According to DFT (r2SCAN), a self-trapped hole in M-type LuTaO4 (C2/c) has an E_trap of 0.37 eV, an energy level above the valence band maximum of 1.35 eV, a structural distortion energy ΔE_dist of 0.98 eV and a hopping barrier of 0.14 eV.

According to hybrid DFT (HSE06), the SmSF(100) surface (P4/nmm) (a half layer of SmSF termination above SmSF, from the bulk band edges) (remark: 4f levels left out) has an ionization potential (IP) of 6.04 eV.

At the DFT (r2SCAN) level, the AlGa₂Ti₃(110) surface (Cmmm) (a half layer of Al termination above Ti) shows a workfunction of 4.04 eV.

At the hybrid DFT (HSE06) level, Bi2Sn2S5 (P-3m1) shows a theoretical monolayer band gap of 0.77 eV.

At the hybrid DFT (HSE06) level, an Al atom occupying a Mg lattice site (Al_Mg) in ZrMgN₂ (I4₁/amd) shows a (+/0) thermodynamic transition level above the valence band edge of 1.60 eV and a donor ionization energy (+/0) of 0.00 eV.

At the r²SCAN+rVV10 with HSE06 band edges level, Cd vacancy in MgCd2Se2S (Cmc21) shows a FWHM at room temperature of the luminescence from electron capture by a centre of charge -1 of 0.38 eV.

At the r²SCAN+rVV10 with HSE06 band edges level, a F atom occupying an O lattice site (F_O) in Te₄O₉ (R-3) (18f site at (0.02, 0.17, 0.26)) (remark: further charges may be stable) shows a (+/−) thermodynamic transition level above the valence band edge of 2.58 eV and a (+/−) thermodynamic transition level below the conduction band edge of 1.00 eV.

According to r²SCAN with HSE06 band edges, a Mg atom occupying a Sc lattice site (Mg_Sc) in ordered Sc₂Se₀.₅S₂.₅ (C2/m) (4i site, fractional coordinates 0.49, 0, 0.73, growth regime where this defect forms most readily) (remark: further charges may be stable) has an E_f(q = +1, E_F = E_VBM) of 1.12 eV, an E_f(q = 0, E_F = E_VBM) of 0.82 eV and an E_f(q = -1, E_F = E_VBM) of 1.12 eV.